Simulation summary

AlAs (F-43m), in compression along [110], other stresses relaxed / r²SCAN (remark: past the first instability in r2SCAN) / transverse strain (along [001], at 14% compressive strain): 5.7 % / transverse strain (along [001], at 16% compressive strain): 6.0 % / transverse strain (along [001], at 18% compressive strain): 5.9 % / transverse strain (along [001], at 19% compressive strain): 5.5 % / transverse strain (along [001], at 20% compressive strain): 5.2 %
ZrN (No. 225), in compression along [100], other stresses relaxed / r²SCAN / transverse strain (along [010], at 0.8% compressive strain): 0.1 % / transverse strain (along [010], at 2% compressive strain): 0.4 % / transverse strain (along [010], at 4% compressive strain): 0.8 % / transverse strain (along [010], at 6% compressive strain): 1.2 % / transverse strain (along [010], at 8% compressive strain): 1.6 % / transverse strain (along [010], at 10% compressive strain): 2.2 %
Ru (No. 194), ordered alloy with Zr substituting for 1 of 16 Ru atoms, neutral Ru15Zr cell of symmetry P-6m2, in tension along [0001], other stresses relaxed / r²SCAN (remark: run without spin, though a magnetic state lies lower at the highest stress) / transverse strain (along [2-1-10], at 11.2% tensile strain): -2.2 % / transverse strain (along [2-1-10], at 12.5% tensile strain): -2.4 % / transverse strain (along [2-1-10], at 15% tensile strain): -2.8 %
Rh (No. 225), under a constant hydrostatic pressure of 4 GPa, in tension along [111], other stresses relaxed, stress and strain counted from the hydrostatic state / r²SCAN (remark: run without spin, though a magnetic state lies lower at the highest stress) / transverse strain (along [1-10], at 1% tensile strain): -0.2 % / transverse strain (along [1-10], at 2.5% tensile strain): -0.5 % / transverse strain (along [1-10], at 5% tensile strain): -0.9 % / transverse strain (along [1-10], at 7.5% tensile strain): -1.3 %
Ni (No. 225), in tension along [100], other stresses relaxed / GGA-PBEsol (remark: past the first instability in PBEsol) / transverse strain (perpendicular to the load and to [010], at 45% tensile strain): -7.0 %
NbAl₃ (No. 139), D022 structure, under a constant hydrostatic pressure of 8 GPa, in tension along [100], other stresses relaxed, stress and strain counted from the hydrostatic state / r²SCAN (remark: past the first instability in r2SCAN) / transverse strain (along [010], at 15% tensile strain): -6.0 % / transverse strain (along [010], at 16.2% tensile strain): -7.3 % / transverse strain (along [010], at 17.5% tensile strain): -17.7 %
Mo (No. 229), ordered alloy with Ge substituting for 1 of 16 Mo atoms, neutral Mo15Ge cell of symmetry Pm-3m, in tension along [100], other stresses relaxed / r²SCAN / transverse strain (perpendicular to the load and to [010], at 1% tensile strain): -0.3 % / transverse strain (perpendicular to the load and to [010], at 2.5% tensile strain): -0.7 % / transverse strain (perpendicular to the load and to [010], at 5% tensile strain): -1.4 % / transverse strain (perpendicular to the load and to [010], at 7.5% tensile strain): -2.1 % / transverse strain (perpendicular to the load and to [010], at 10% tensile strain): -2.8 % / transverse strain (perpendicular to the load and to [010], at 12.5% tensile strain): -3.6 %
WC (No. 187), WC-type structure, under a constant hydrostatic tension of 2 GPa, in tension along [0001], other stresses relaxed, stress and strain counted from the hydrostatic state / r²SCAN (remark: past the first instability in r2SCAN) / transverse strain (perpendicular to the load and to [2-1-10], at 27.5% tensile strain): -3.8 % / transverse strain (perpendicular to the load and to [2-1-10], at 30% tensile strain): -4.2 % / transverse strain (perpendicular to the load and to [2-1-10], at 32.5% tensile strain): -4.6 % / transverse strain (perpendicular to the load and to [2-1-10], at 35% tensile strain): -5.0 %
RuO₂ (No. 136), rutile-type structure, in tension along [110], other stresses relaxed / r²SCAN (remark: run without spin, though a magnetic state lies lower at the highest stress; past the peak, where the crystal may have given way; past the first instability in r2SCAN) / transverse strain (perpendicular to the load and to [001], at 9.7% tensile strain): 4.6 %
ZrSi₂ (No. 63), C49 structure, axes c < a < b, in tension along [001], other stresses relaxed / r²SCAN (remark: past the first instability in r2SCAN) / transverse strain (along [100], at 10% tensile strain): -2.0 % / transverse strain (along [100], at 12.5% tensile strain): -2.5 % / transverse strain (along [100], at 15% tensile strain): -3.0 % / transverse strain (along [100], at 17.5% tensile strain): -3.1 % / transverse strain (along [100], at 20% tensile strain): -3.8 % / transverse strain (along [100], at 22.5% tensile strain): -4.3 %
Cu (Fm-3m), ordered alloy with Hf on 1 of 16 Cu sites, neutral Cu15Hf cell of symmetry Im-3m, in tension along [110], other stresses relaxed / r²SCAN / transverse strain (along [001], at 1% tensile strain): -0.9 % / transverse strain (along [001], at 2.5% tensile strain): -2.4 % / transverse strain (along [001], at 3.8% tensile strain): -3.6 % / transverse strain (along [001], at 4.4% tensile strain): -4.3 % / transverse strain (along [001], at 5% tensile strain): -4.9 % / transverse strain (along [001], at 5.5% tensile strain): -5.6 %
ZnO (P63mc), wurtzite structure, in compression along [10-10], other stresses relaxed / r²SCAN / transverse strain (perpendicular to the load and to [-12-10], at 12% compressive strain): 1.4 % / transverse strain (perpendicular to the load and to [-12-10], at 14% compressive strain): 1.1 % / transverse strain (perpendicular to the load and to [-12-10], at 16% compressive strain): 0.6 % / transverse strain (perpendicular to the load and to [-12-10], at 18% compressive strain): -0.3 %
Re (No. 194), in tension along [2-1-10], other stresses relaxed / r²SCAN (remark: in r2SCAN the structure is unstable, or nearly so, even before it's strained) / transverse strain (perpendicular to the load and to [0001], at 1% tensile strain): -0.4 % / transverse strain (perpendicular to the load and to [0001], at 2.5% tensile strain): -1.0 % / transverse strain (perpendicular to the load and to [0001], at 5% tensile strain): -1.9 % / transverse strain (perpendicular to the load and to [0001], at 7.5% tensile strain): -2.9 %
GaAs (No. 216), under a constant hydrostatic pressure of 8 GPa, in tension along [100], other stresses relaxed, stress and strain counted from the hydrostatic state / r²SCAN (remark: past the first instability in r2SCAN) / transverse strain (perpendicular to the load and to [010], at 25% tensile strain): -6.2 %
MoP (No. 187), WC-type structure, in tension along [0001], other stresses relaxed / r²SCAN (remark: past the first instability in r2SCAN) / transverse strain (perpendicular to the load and to [2-1-10], at 32.5% tensile strain): -10.4 % / transverse strain (perpendicular to the load and to [2-1-10], at 35% tensile strain): -10.9 % / transverse strain (perpendicular to the load and to [2-1-10], at 37.5% tensile strain): -11.5 % / transverse strain (perpendicular to the load and to [2-1-10], at 40% tensile strain): -12.1 % / transverse strain (perpendicular to the load and to [2-1-10], at 42.5% tensile strain): -12.6 %
SiC (F-43m), in compression along [100], other stresses relaxed / r²SCAN / transverse strain (perpendicular to the load and to [010], at 12% compressive strain): 3.8 % / transverse strain (perpendicular to the load and to [010], at 14% compressive strain): 4.5 % / transverse strain (perpendicular to the load and to [010], at 16% compressive strain): 5.3 % / transverse strain (perpendicular to the load and to [010], at 18% compressive strain): 6.0 % / transverse strain (perpendicular to the load and to [010], at 20% compressive strain): 6.8 % / transverse strain (perpendicular to the load and to [010], at 22% compressive strain): 7.6 %
Ni3Si (Pm-3m), L12 structure, in tension along [111], other stresses relaxed / r²SCAN (remark: past the first instability in r2SCAN) / transverse strain (perpendicular to the load and to [1-10], at 10% tensile strain): -1.8 % / transverse strain (perpendicular to the load and to [1-10], at 12.5% tensile strain): -2.1 % / transverse strain (perpendicular to the load and to [1-10], at 15% tensile strain): -2.4 % / transverse strain (perpendicular to the load and to [1-10], at 17.5% tensile strain): -2.7 % / transverse strain (perpendicular to the load and to [1-10], at 20% tensile strain): -2.9 % / transverse strain (perpendicular to the load and to [1-10], at 22.5% tensile strain): -3.1 %